First-principles data

[DFT-LDA] ZrHfO4 (Pc) (remark: doubtful): harmonic average of the effective mass of holes over crystal directions = 2.774 m_e
[DFT (PBE)] SiGe3 (Cmcm) (remark: doubtful: the gap is so narrow that the bands may be inverted): harmonic average of the effective mass of holes over crystal directions = 0.100 m_e
[r2SCAN meta-GGA] TiZrHf2O8 (P-42m) (remark: doubtful): harmonic average of the effective mass of holes over crystal directions = 2.381 m_e
[r2SCAN meta-GGA] Hf2BiKO6 (Pmm2), uniaxial strain ∥ [100]: +3% (remark: doubtful): harmonic average of the effective mass of holes over crystal directions = 1.701 m_e